| Formula | Symmetry | System | Theory | Remark | Activation energy of diffusion with equilibrium vacancies [eV] | E_a for diffusion at constant c_v [eV] |
|---|---|---|---|---|---|---|
| W | Pm-3n | vacancy-assisted yttrium migration, W-site substitutional–vacancy pair, vacancy also on the W site | RPBE on r2SCAN geometries | the same calculation in r2SCAN missed its lab check on differences between solutes | 5.57 | 2.10 |